DFT results

| Crystal | Space group | Method | Result |
|---|---|---|---|
| Mg2HgZn2Te5 | R3m | PET-OMat-S (machine-learned potential) | elastic constant C44 13.04 GPa |
| Co$_{2}$PdNi | R$\bar{3}$m | MACE-MPA-0 (machine-learned potential) | elastic constant C44 62.87 GPa; Poisson's ratio (Hill average) 0.318; longitudinal speed of sound in a polycrystal 5.487 km/s; transverse speed of sound in a polycrystal 2.836 km/s; elastic Debye temperature 409.7 K |
| Al$_{4}$N$_{3}$P | P3m1 | PET-MAD-S 1.6 (machine-learned potential) | elastic constant C44 78.10 GPa |
| Mn2ZnAl | P4/mmm | PET-OMat-S (machine-learned potential) | elastic constant C44 106.4 GPa |